Simulation summary

interstitial H near the interface of amorphous SiO2 on monolayer MoS2 (0.4 Å into the monolayer MoS2 from interface 1, bonded to 1 O at charge +1, bonded to 1 S at charge -1) was studied in HISS (remark: one site in one model; includes a wider rearrangement of the stack; its depth differs with its charge; the same calculation in HSE06 missed its lab check), where its ε(+1/0) − E_VBM (monolayer MoS2) equals 1.68 eV. Within HSE06+D3(BJ), S_O near the a-HfO2/monolayer MoS2 interface (0.9 Å into the amorphous HfO2 from interface 2, at a site bonded to 3 Hf) (remark: one site in one model; one charge is only metastable; includes a wider rearrangement of the stack; not converged with the cell's size; an unsure charge correction; this method missed its lab check) is found to have an ε(+6/+4) − E_VBM (monolayer MoS2) of 2.15 eV, an ε(+6/+4) below the CBM of monolayer MoS2 of -0.03 eV, an E_t − E_v (+6/+4), a-HfO2 of 3.05 eV and an energy from the +6/+4 transition level up to the amorphous HfO2 CBM of 2.50 eV. Within TASK, near-interface V_O, amorphous Al2O3 on 1L MoS2 (6.3 Å into the amorphous Al2O3 from interface 2, at a site bonded to 3 Al) (remark: one site in one model; one charge is only metastable; includes a wider rearrangement of the stack; not converged with the cell's size; a lower structure may be missing; the same calculation in HSE06 missed its lab check) is found to have an ε(+2/0) − E_VBM (monolayer MoS2) of 3.19 eV.